Computed values

MACE-MPA-0 (machine-learned potential) gives Sr2ZrRuO6 (P4/mbm) (under uniaxial strain of -1% in the [110] direction) an E(ε) − E(0) of 0.785 meV atom⁻¹ and an axial stress under uniaxial loading (tensile positive) of -1.891 GPa.
DFT (r2SCAN) gives YPt5 (P6/mmm) (remark: doubtful: it includes the strain energy of another functional's geometry) a heat of formation of -0.7 eV per atom.